1. Bi3AsO7 (C222_1): r²SCAN EFG Vzz (As) 8.68 ×10²¹ V/m², EFG asymmetry (As) 0.21, As quadrupolar coupling constant CQ (absolute value) 65.2 MHz, max. NQR freq. (As) 32.9 MHz
2. Li3Sc3HfSe8 (R-3m): r²SCAN EFG Vzz (Li) 0.008 ×10²¹ V/m², EFG asymmetry (Li) 0.92, Li quadrupolar coupling constant CQ (absolute value) 0.0080 MHz, max. NQR freq. (Li) 0.0045 MHz, EFG Vzz (Sc) -0.26 ×10²¹ V/m², EFG asymmetry (Sc) 0.40
3. Pt7ScY2P3 (I-4m2): r²SCAN EFG Vzz (Y) 1.07 ×10²¹ V/m², EFG asymmetry (Y) 0.82, EFG Vzz (Sc) 0.04 ×10²¹ V/m²
4. GaPb2SbS5 (Cmc2_1): r²SCAN EFG Vzz (Ga) -3.55 ×10²¹ V/m², EFG asymmetry (Ga) 0.13, Ga quadrupolar coupling constant CQ (absolute value) 14.7 MHz, max. NQR freq. (Ga) 7.36 MHz, EFG Vzz (Sb) -16.6 ×10²¹ V/m², EFG asymmetry (Sb) 0.08
5. Au2Sr3Sb2 (C2/m): r2SCAN+rVV10 EFG Vzz (Sb) 32.0 ×10²¹ V/m², EFG asymmetry (Sb) 0.62, Sb quadrupolar coupling constant CQ (absolute value) 420 MHz, max. NQR freq. (Sb) 118 MHz
6. AgAlO2 (silver aluminate) (I-42d): r²SCAN EFG Vzz (O) -1.72 ×10²¹ V/m², EFG asymmetry (O) 0.36, O quadrupolar coupling constant CQ (absolute value) 1.07 MHz, max. NQR freq. (O) 0.312 MHz
7. IrFe3Nb2 (R-3m): r²SCAN EFG Vzz (Nb) 2.73 ×10²¹ V/m², EFG asymmetry (Nb) 0.00, Nb quadrupolar coupling constant CQ (absolute value) 21.1 MHz, max. NQR freq. (Nb) 3.52 MHz, EFG Vzz (Fe) -4.83 ×10²¹ V/m², EFG asymmetry (Fe) 0.32
8. SnZrCl6 (P-31c): r2SCAN+rVV10 EFG Vzz (Cl) -6.33 ×10²¹ V/m², EFG asymmetry (Cl) 0.53, Cl quadrupolar coupling constant CQ (absolute value) 12.5 MHz, max. NQR freq. (Cl) 6.54 MHz